α-quartz SiO2 (P3221), C on Si's site next to a vacancy of Si, charge -3, spin 1/2, about C1 symmetry, nucleus: O with 2 Si at 1.60 to 1.62 Å, part of the defect, 3.67 Å from the atom with the most spin
functional: r²SCAN on HSE06 geometries
remark: HSE06, which gave the structure, may spread the hole too far; in a test radical the isotropic part was over 25% off the all-electron value
isotropic hyperfine interaction with the oxygen-17 nucleus: 0.08 MHz
anisotropic part b of the ¹⁷O hyperfine interaction (A∥ = a_iso + 2b): -0.16 MHz